crystal	case	theory	remark	eigenvalue of A(²⁹Si) closest to zero [MHz]	median-magnitude eigenvalue of A(²⁹Si) [MHz]	²⁹Si HF tensor principal value Aii (largest in magnitude) [MHz]
3C-SiC	substitutional Mg impurity at the Si site, 3C polytype, charge 0, spin 1, about C3v symmetry, nucleus: Si with 4 C at 1.84 to 1.89 Å, 1.84 Å from the atom with the most spin, mean of 3 alike	HSE06 hybrid DFT	the isotropic part lacks core polarization	11.5	11.6	12.1